Calculated properties

1. Y₂ZnIn, (110) slab, thickness ≈ 8 Å, Ga substituted for the outermost In: PBEsol calculated band gap Eg 0.00 eV
2. Ba₃TcO₆ (space group C2/m, #12): PBEsol+DMFT calculated band gap Eg 0.00 eV
3. RuCuZn2 (space group Fm-3m): HSE06 calculated band gap Eg 0.00 eV
4. IrGaAl₄ (space group I4₁/amd, #141): vdW-DF-cx calculated band gap Eg 0.00 eV
5. LaAlO₃ (space group Imma, #74): HISS calculated band gap Eg 5.94 eV; vs experiment: LaAlO3 (perovskite, R-3c): band gap = 5.6 eV
6. HfNbNiSi₂ (010) surface (space group C2/m, #12), film thickness 7.6 Å: PBEsol calculated band gap Eg 0.00 eV
7. HfTiNbN₃ (112̄0) surface (space group P3m1, #156), film thickness 7.7 Å: HSEsol+SOC calculated band gap Eg 0.00 eV
8. Nb₃Al₂ (100) surface (space group P4/mbm, #127), film thickness 13.9 Å: HSE06 calculated band gap Eg 0.00 eV